First-principles data

La₂Rh₄ZnIn₅ in #65 by PET-OMat-S (machine-learned potential) (remark: doubtful: the cell and its end members may not have kept one structure) → mixing enthalpy with respect to P6/mmm LaRh₂Zn₃ and P6/mmm LaRh₂In₃ 7.158 meV per atom